Computed values

Calculations on MgPdBi2 (Cmcm) with r²SCAN+rVV10 yield a volume of 24.1 Å³/atom.